DFT results

Mg<sub>4</sub>Pt<sub>2</sub>GaGe (P-6m2, no. 187) by DFT-PBEsol => density of states within about 0.2 eV of the Fermi level 0.167 states/eV per atom
PbB<sub>2</sub>S<sub>4</sub> (I422, no. 97) by MACE-MPA-0 (machine-learned potential) => shear modulus (Hill average) 26.00 GPa, Young's modulus (Hill average) 65.65 GPa, elastic constant C11 66.65 GPa, elastic constant C12 30.31 GPa, elastic constant C13 24.58 GPa, elastic constant C33 138.0 GPa
Zr<sub>2</sub>Pt<sub>2</sub>GaBi (I-42d, no. 122) by DFT-HSE06 => calculated smallest direct gap 1.281 eV, hole mass (harmonic mean over directions) 0.432 m_e
C4H9As7 (P21/m) by HSE06+D3(BJ) => formation energy 0.31 eV/atom
La<sub>2</sub>Cr<sub>2</sub>CSi<sub>2</sub> (I4/mmm, no. 139) by DFT (LDA) => volume 17.3 Å³/atom
In<sub>2</sub>Ga<sub>3</sub>As<sub>2</sub>Bi<sub>3</sub> (Imm2, no. 44), under biaxial strain of +1.5% in the (001) plane, other dimensions fixed by SevenNet-0 (machine-learned potential) => energy relative to the unstrained cell 3.306 meV/atom, mean in-plane stress, positive in tension 1.079 GPa
Mn4FeIr3 (I4/mmm) by rMS-RPBEl => density of states within about 0.2 eV of the Fermi level 0.572 states/eV per atom, spin polarisation near the Fermi level 86.99 %, largest spin moment on one atom 3.317 μB
Al<sub>4</sub>BP<sub>5</sub> (I-4m2, no. 119), in the unit cell of Ga<sub>4</sub>BP<sub>5</sub> by DFT-r2SCAN => shear modulus (Hill average) 59.24 GPa, Young's modulus (Hill average) 149.6 GPa, elastic constant C11 187.5 GPa, elastic constant C12 41.11 GPa, elastic constant C13 77.40 GPa
CO2 (Pa-3), -1.5% uniaxial strain along [110] by PET-OMat-S+D3(BJ) (machine-learned potential) => energy relative to the unstrained cell 0.088 meV/atom, uniaxial stress, positive in tension -0.126 GPa
Ru<sub>2</sub>Nb<sub>2</sub>C<sub>3</sub> (C2/m, no. 12), (010) in-plane biaxial strain of -1% by DFT (LDA) => density of states within about 0.2 eV of the Fermi level 0.365 states/eV per atom
MnNi<sub>6</sub>Zn (P4/mmm, no. 123) by DFT-r2SCAN => formation energy -0.16 eV/atom
Mn2Rh3P (P-3m1) by PET-OMat-S (machine-learned potential) => bulk modulus 165 GPa